Computed values

Q: What does r2SCAN meta-GGA give for In_Ge or In_Si at the Si₀.₅Ge₀.₅/Si(001) interface (0.84·10¹⁴ at./cm²) (remark: the alloy is an ordered stand-in)?
A: The solute segregation energy ΔE_seg referenced to a bulk-like site in Si is -0.24 eV and the energy to transfer the dopant from the Si₀.₅Ge₀.₅ interior to the interface is 0.08 eV.

Task: estimate the r2SCAN meta-GGA result for Al-doped NiGe(101)/Ge(111) interface (Al on Ge site) (0.9·10¹⁴ at./cm²) (remark: an idealized interface; this method failed its lab check).
Answer: solute segregation energy ΔE_seg referenced to a bulk-like site in Ge -0.92 eV, energy to transfer the dopant from the NiGe interior to the interface -0.24 eV and change in n-type Schottky barrier height (doped − undoped) 0.01 eV

Q: What does HSE06 hybrid DFT give for O (interstitial) at the boundary between the Si₀.₅Ge₀.₅ layer and the underlying Si(111) (1.95·10¹⁴ at./cm²) (remark: the alloy is an ordered stand-in)?
A: The solute segregation energy ΔE_seg referenced to a bulk-like site in Si is -0.30 eV, the energy to transfer the dopant from the Si₀.₅Ge₀.₅ interior to the interface is 0.02 eV, the relative solute energy in bulk Si₀.₅Ge₀.₅ (solute in bulk Si taken as zero) is -0.32 eV and the change in the band discontinuities (Si₀.₅Ge₀.₅ minus silicon) is -0.02 eV.

Task: estimate the r2SCAN meta-GGA result for Y in place of Ti at the interface of TiSi(001) on Si(111) (0.49×10¹⁴ per cm²) (remark: the contact is strongly strained; an idealized interface; this method failed its lab check).
Answer: energy to transfer the dopant from the TiSi interior to the interface -0.72 eV

Task: estimate the r2SCAN meta-GGA result for Pt in place of Ni at the interface of NiSi2(111) on Si(111), type B (1.95×10¹⁴ per cm²) (remark: an idealized interface; this method failed its lab check).
Answer: energy to transfer the dopant from the NiSi₂ interior to the interface -0.24 eV and change in n-type Schottky barrier height (doped − undoped) -0.03 eV

Task: estimate the r2SCAN meta-GGA result for Na as an interstitial at the interface of SiO2 on Si(001), rough model (0.42×10¹⁴ per cm²) (remark: an idealized interface; this method failed its lab check).
Answer: solute segregation energy ΔE_seg referenced to a bulk-like site in Si -2.51 eV

Task: estimate the r2SCAN meta-GGA result for As impurity on the Si site at the interface between C54-phase TiSi₂(111) and Si(001) (0.56·10¹⁴ at./cm²) (remark: an idealized interface; this method failed its lab check).
Answer: solute segregation energy ΔE_seg referenced to a bulk-like site in Si -0.80 eV, segregation energy from bulk C54-TiSi₂ -0.34 eV and change in n-type Schottky barrier height (doped − undoped) 0.01 eV

Q: What does r2SCAN meta-GGA give for Sc_Al or Sc_Ga at the Al₀.₂₅Ga₀.₇₅N/GaN(0001) interface (2.85·10¹⁴ at./cm²)?
A: The energy to transfer the dopant from the GaN interior to the interface is -0.03 eV, the energy to transfer the dopant from the Al₀.₂₅Ga₀.₇₅N interior to the interface is 0.03 eV, the energy of partitioning from GaN into Al₀.₂₅Ga₀.₇₅N is -0.06 eV and the change in the band discontinuities ΔEv and ΔEc (Al₀.₂₅Ga₀.₇₅N minus GaN) is 0.00 eV.

Q: What does HSE06 hybrid DFT give for P in place of As at the interface of Al0.5Ga0.5As on GaAs(001) (1.56×10¹⁴ per cm²)?
A: The energy to transfer the dopant from the GaAs interior to the interface is -0.06 eV, the energy to transfer the dopant from the Al₀.₅Ga₀.₅As interior to the interface is 0.00 eV, the energy of partitioning from GaAs into Al₀.₅Ga₀.₅As is -0.06 eV and the change in the band discontinuities ΔEv and ΔEc (Al₀.₅Ga₀.₅As minus GaAs) is 0.00 eV.

Q: What does r2SCAN meta-GGA give for As in place of Si at the interface of CoSi(001) on Si(001) (1.35×10¹⁴ per cm²) (remark: a nearly equal site gives another shift; the contact is strongly strained; the reference site may not be converged; an idealized interface; this method failed its lab check)?
A: The solute segregation energy ΔE_seg referenced to a bulk-like site in Si is -0.80 eV, the energy to transfer the dopant from the CoSi interior to the interface is -2.02 eV and the relative solute energy in bulk CoSi (solute in bulk Si taken as zero) is 1.22 eV.

Task: estimate the r2SCAN meta-GGA result for indium replacing silicon at the interface between NiSi(001) and Si(001) (1.12·10¹⁴ at./cm²) (remark: the contact is strongly strained; an idealized interface; this method failed its lab check).
Answer: solute segregation energy ΔE_seg referenced to a bulk-like site in Si -1.49 eV, energy to transfer the dopant from the NiSi interior to the interface -1.00 eV and relative solute energy in bulk NiSi (solute in bulk Si taken as zero) -0.49 eV

Q: What does r2SCAN meta-GGA give for Sb in place of Si at the interface of SiO2 on Si(110), graded model (0.8×10¹⁴ per cm²) (remark: another sort of site lies lower; a nearly equal site gives another shift; an idealized interface; this method failed its lab check)?
A: The solute segregation energy ΔE_seg referenced to a bulk-like site in Si is -0.11 eV.

Q: What does r2SCAN meta-GGA give for In in place of Ge or Si at the interface of Si on Si0.75Ge0.25(001) (0.83×10¹⁴ per cm²) (remark: the alloy is an ordered stand-in)?
A: The energy to transfer the dopant from the Si₀.₇₅Ge₀.₂₅ interior to the interface is 0.02 eV and the solute segregation energy ΔE_seg referenced to a bulk-like site in Si is -0.10 eV.

Q: What does r2SCAN meta-GGA give for H as an interstitial at the interface of MoSi2(110) on Si(001) (0.56×10¹⁴ per cm²) (remark: an idealized interface; this method failed its lab check)?
A: The solute segregation energy ΔE_seg referenced to a bulk-like site in Si is -1.61 eV, the energy to transfer the dopant from the MoSi₂ interior to the interface is -1.26 eV and the change in n-type Schottky barrier height (doped − undoped) is -0.02 eV.

Task: estimate the r2SCAN meta-GGA result for Sn-doped Ti₅Si₃(0001)/Si(111) interface (Sn on Si site) (0.65·10¹⁴ at./cm²) (remark: another sort of site lies lower; the contact is strongly strained; an idealized interface; this method failed its lab check).
Answer: solute segregation energy ΔE_seg referenced to a bulk-like site in Si -0.58 eV and energy to transfer the dopant from the Ti₅Si₃ interior to the interface -0.96 eV

Q: What does r2SCAN meta-GGA give for SiO₂/4H-SiC(0001) junction with an interfacial K interstitial (1.74·10¹⁴ at./cm²) (remark: a lone dopant may differ; an idealized interface; this method failed its lab check)?
A: The segregation energy from bulk 4H-SiC is -11.89 eV.